Computed values

crystal	space group	system	theory	remark	result
anatase TiO₂ supercell of 8 formula units with 2 Ti replaced by Y and 1 O vacancy	-	lowest in energy of the arrangements tried, cell shape and volume relaxed, space group P1, parent anatase cell axes with a ≤ b	DFT (LDA)	the same calculation in PBEsol on the r2SCAN+rVV10 structure missed its lab check; the anatase cell is probably only metastable; the anatase cell is partly reconstructed	optical permittivity along a 5.28; optical permittivity along b 5.15; optical permittivity along c 5.32
polar orthorhombic (Pca21) Hf₀.₅Zr₀.₅O₂ with La on 6.25% of the cation sites and compensating vacancies on 1.56% of the O sites	-	(001) epitaxial film, biaxial strain of +1%, alloy modelled by one Hf₁₅Zr₁₅La₂O₆₃ SQS, spatially uniform switching by oxygen transit through the metal planes, via Pbcm	DFT-PBEsol	not checked against measurements	switching barrier 143.4 meV per formula unit; energy of the reversed state relative to the start, with the dopants left in place 5.7 meV per formula unit; spontaneous polarization (half the charge switched along c) 66.9 μC/cm²
additional N atom in a-WN	-	energetically most favourable site in one cell, with tungsten neighbours 2.00, 2.05, 2.06 and 2.15 Å away, ZPVE omitted	RPBE on rescaled r²SCAN geometries	not checked against measurements; a learned potential made the glass	solution energy at the most stable site (per atom, from N2 gas) -0.04 eV
monoclinic hafnium oxide	P2₁/c, No. 14	Be_{Hf} defect, charge state -2	DFT-r2SCAN	such values missed their lab check, which had only other elements; the frozen core may make Hf's shifts 10 to 20% too large	initial-state Hf 4f binding-energy shift from the perfect crystal (one atom 3.0 Å from the defect's centre) -0.33 eV; initial-state Hf 4f binding-energy shift from the perfect crystal (one atom 3.3 Å from the defect's centre, the lower in value of 2 sorts there) -0.44 eV; initial-state Hf 4f binding-energy shift from the perfect crystal (one atom 3.3 Å from the defect's centre, the higher in value of 2 sorts there) -0.38 eV; initial-state Hf 4f binding-energy shift from the perfect crystal (one atom 3.5 Å from the defect's centre) -0.33 eV; initial-state Hf 4f binding-energy shift from the perfect crystal (one atom 3.6 Å from the defect's centre) -0.54 eV; initial-state Hf 4f binding-energy shift from the perfect crystal (one atom 3.7 Å from the defect's centre) -0.56 eV